{"compound": "tin in silicon (001) strained by +3% and exposed to bismuth at Δμ = −0.99 eV", "method": "r2SCAN", "clearing threshold in Δμ [eV]": -1.06, "mean surface stress ⟨f⟩ [N/m]": -0.143, "distance to the nearest phase transition [eV]": 0.074}